When a slab model of the (11-20) surface of Cu2YLaSi2 (thickness: approx. 8 Å, indexing: ordered cell, substitution: Ni for outermost Cu) is calculated with PBEsol, the mean nearest-neighbour (NN) spacing is 2.503 Å, the distance between the outermost atomic planes is 6.163 Å and the distance from a substituted site to the nearest host atom in the film is 2.290 Å.